Simulation summary

Calculations on an O atom (bonded to 3 In and 1 Ga; 2.85 Å from the defect) at an O vacancy holding one H (charge -1; as H on metal; the missing O was bonded to 2 In and 2 Ga; nearest metals In at 1.6 Å, In at 2.1 Å, Ga at 2.2 Å, Ga at 2.3 Å and Zn at 3.4 Å) in amorphous oxide with a metal composition of In:Ga:Zn = 2:3:1 with HSE06 on r2SCAN geometries (remark: such values missed their lab check; a learned potential made the glass; metals trap two of the electrons, and in HSE06 such forms are almost never as stable as charge +1) yield a ¹⁷O QCC (C_Q) of 1.54 MHz.
With r²SCAN, we obtain for an O atom (bonded to 1 Ga and 3 Zn; 3.54 Å from the defect) at interstitial H (charge +1; as a hydroxyl; nearest metals Zn at 2.4 Å, Zn at 2.5 Å, Zn at 2.6 Å, Zn at 2.8 Å and Zn at 2.8 Å) in amorphous ternary oxide containing gallium and zinc in a mole ratio of 1 to 5 (remark: such values missed their lab check; a learned potential made the glass) a ¹⁷O QCC (C_Q) of 2.50 MHz and an EFG tensor asymmetry of 0.65.
Calculations on an O atom (bonded to 3 In; 2.70 Å from the defect) (the higher in coupling of 2 such) at an O vacancy with one H 2.1 Å away (charge -1; as H on metal; the missing O was bonded to 3 In and 1 Zn; the metals nearest to the vacant site are In at 1.6 Å, In at 1.8 Å, Zn at 2.4 Å, In at 2.8 Å and In at 3.5 Å) in amorphous oxide with a metal composition of In:Ga:Zn = 10:1:1 with r²SCAN (remark: such values missed their lab check; a learned potential made the glass; it may ionize in a larger cell; metals trap two of the electrons, and in HSE06 such forms are almost never as stable as charge +1) yield a ¹⁷O QCC (C_Q) of 5.83 MHz and an EFG tensor asymmetry of 0.36.
With LAK on r2SCAN geometries, we obtain for an O atom (bonded to 2 Ga and 2 Zn; 3.49 Å from the defect) at interstitial H (charge +1; as a hydroxyl; nearest metals Zn at 2.3 Å, Ga at 2.6 Å, Ga at 2.6 Å, Zn at 2.6 Å and Zn at 2.7 Å) in amorphous ternary oxide containing gallium and zinc in a mole ratio of 1 to 1 (remark: such values missed their lab check; a learned potential made the glass; the sign means little, as η is near 1) a ¹⁷O QCC (C_Q) of 2.01 MHz.
Calculations on an O atom (bonded to 1 In, 1 Ga and 1 Zn at 1.85 to 2.06 Å) in amorphous oxide with a metal composition of In:Ga:Zn = 1:2:1 (defect-free, quenched sample 8) with LAK on r2SCAN geometries (remark: such values missed their lab check; a learned potential made the glass) yield a ¹⁷O QCC (C_Q) of 4.15 MHz.
With HSE06 on r2SCAN geometries, we obtain for an O atom (bonded to 1 In and 2 Ga; 2.63 Å from the defect) at interstitial H (charge +1; as a hydroxyl; nearest metals Ga at 2.3 Å, Ga at 2.5 Å, Ga at 2.7 Å, In at 2.9 Å and In at 3.1 Å) in amorphous In-Ga oxide (In:Ga = 1:5) (remark: such values missed their lab check; a learned potential made the glass; the sign means little, as η is near 1) a ¹⁷O QCC (C_Q) of -4.19 MHz.
With r²SCAN, we obtain for an O atom (neighbours Ga at 1.91 Å (which has 5 O), Ga at 2.02 Å (4 O), In at 2.32 Å (6 O), In at 2.35 Å (6 O); 1.75 Å from the defect) at an O vacancy (charge +2; the missing O was bonded to 3 Ga; nearest metals Ga at 1.6 Å, Ga at 2.3 Å, Ga at 3.0 Å, Ga at 3.2 Å and Ga at 3.3 Å) in amorphous oxide with a metal composition of In:Ga:Zn = 1:4:1 (remark: such values missed their lab check; a learned potential made the glass; includes a lasting rearrangement of the glass) a ¹⁷O QCC (C_Q) of -2.70 MHz and an EFG tensor asymmetry of 0.78.
With LAK on r2SCAN geometries, we obtain for an O atom (bonded to 2 In, 1 Ga and 1 Zn; 3.05 Å from the defect) at an O vacancy (charge +2; the missing O was bonded to 2 In and 1 Zn; nearest metals Zn at 2.4 Å, Zn at 2.6 Å, In at 2.7 Å, In at 3.0 Å and In at 3.1 Å) in amorphous oxide with a metal composition of In:Ga:Zn = 2:1:3 (remark: such values missed their lab check; a learned potential made the glass) a ¹⁷O QCC (C_Q) of 2.45 MHz.
With LAK on r2SCAN geometries, we obtain for an O atom (bonded to 4 In; 3.37 Å from the defect) at interstitial H (charge -1; as a hydroxyl; nearest metals Ga at 2.4 Å, In at 2.6 Å, In at 2.7 Å, In at 2.8 Å and In at 2.9 Å) in amorphous ternary oxide containing indium and gallium in a mole ratio of 3 to 1 (remark: such values missed their lab check; a learned potential made the glass; metals trap two of the electrons, and in HSE06 such forms are almost never as stable as charge +1; includes a lasting rearrangement of the glass) a ¹⁷O QCC (C_Q) of -2.14 MHz.
With LAK on r2SCAN geometries, we obtain for an O atom (bonded to 2 Ga and 1 Zn; 3.00 Å from the defect) at interstitial H (charge +1; as a hydroxyl; nearest metals Ga at 2.4 Å, Ga at 2.5 Å, Ga at 2.7 Å, Ga at 3.1 Å and Ga at 3.4 Å) in amorphous Ga-Zn oxide (Ga:Zn = 5:1) (remark: such values missed their lab check; a learned potential made the glass; includes a lasting rearrangement of the glass) a ¹⁷O QCC (C_Q) of 4.24 MHz.
With r²SCAN, we obtain for an O atom (neighbours Zn at 1.92 Å (which has 4 O), Zn at 1.93 Å (4 O), Zn at 2.02 Å (3 O), Zn at 2.06 Å (5 O); 3.53 Å from the defect) at an O vacancy (charge 0; the missing O was bonded to 1 Ga and 3 Zn; nearest metals Zn at 1.7 Å, Zn at 1.8 Å, Zn at 1.9 Å, Ga at 3.0 Å and Zn at 3.2 Å) in amorphous ternary oxide containing gallium and zinc in a mole ratio of 1 to 2 (remark: such values missed their lab check; a learned potential made the glass; includes a lasting rearrangement of the glass) a ¹⁷O QCC (C_Q) of -1.77 MHz and an EFG tensor asymmetry of 0.66.
Calculations on an O atom (bonded to 2 In and 1 Ga; 3.13 Å from the defect) at interstitial H (charge -1; as H on metal; nearest metals In at 1.9 Å, In at 2.0 Å, Ga at 3.2 Å, Ga at 3.2 Å and In at 3.5 Å) in amorphous ternary oxide containing indium and gallium in a mole ratio of 1 to 2 with LAK on r2SCAN geometries (remark: such values missed their lab check; a learned potential made the glass; usually not the lowest form at this charge; includes a lasting rearrangement of the glass) yield a ¹⁷O QCC (C_Q) of 5.24 MHz.